{"formula": "Al3PAs2", "sg": "#119", "xc": "optB88-vdW", "remark": "doubtful", "m_e* [m_0]": 0.36}